Calculated properties

the gas-phase insertion TaI5 + SiH2 → Ta(SiH2I)I4 by PW6B95-D3(BJ)//ωB97X-D3(BJ) (remark: the same calculation in ωB97M-V missed its lab check on transition metals' reaction enthalpies; the bond is only partly broken in the product) → ΔH_rxn at 298 K -241.5 kJ mol⁻¹
gas-phase reaction Si2Cl6 + H2O → Si(SiCl3)Cl2(OH) + HCl by PBE0-D3(BJ) → enthalpy of reaction at 298 K -7.8 kJ mol⁻¹, reaction entropy ΔS_r (298 K, 1 bar) 14 J/(mol K)
Rh(CH2CHCH2)3 + AlH3 → RhH(CH2CHCH2)2 + AlH2(CH2CHCH2) (gas-phase ligand exchange) by PBE0-D3(BJ)//ωB97X-D3(BJ) (remark: not checked against measurements) → ΔH_rxn at 298 K -7.4 kJ mol⁻¹
the gas-phase reaction RuH2(PF3)4 + NH3 → RuH(NH2)(PF3)4 + H2 by ωB97M-V//PBE0-D3(BJ) (remark: not checked against measurements; a species has a lower, rearranged form) → enthalpy of reaction at 298 K 195.2 kJ mol⁻¹, Δ_rG (298 K, 1 bar) 205 kJ mol⁻¹, Δ_rG (500 K, 1 bar) 212 kJ mol⁻¹, Δ_rG (700 K, 1 bar) 217 kJ mol⁻¹
gas-phase reaction Ta(CH3)3Cl2 → Ta(CH3)Cl2 + C2H6 by optB88-vdW//PBE0-D3(BJ) (remark: not checked against measurements; a ground state's spin is unsure) → enthalpy of reaction at 298 K 177.7 kJ mol⁻¹
gas-phase reaction AlH2Cp → AlH + CpH by ωB97M-V//PBE0-D3(BJ) (remark: this method missed its lab check) → enthalpy of reaction at 298 K 198.8 kJ mol⁻¹
gas-phase reaction Zr(CH3)2Cp2 → Zr(CH3)Cp2 + CH3 by optB88-vdW//PBE0-D3(BJ) (remark: not checked against measurements) → enthalpy of reaction at 298 K 260.4 kJ mol⁻¹
the gas-phase reaction HfCpCl3 + Si(OCH3)(OSiH3)3 → Hf(CH3O)Cl3 + Si(OSiH3)3(cyclo[CHCHCHCHCH]), second reactant: a molecular model of a methoxy group; surface modeled: silica by PW6B95-D3(BJ)//ωB97X-D3(BJ) (remark: not checked against measurements) → ΔH_rxn at 298 K 103.9 kJ mol⁻¹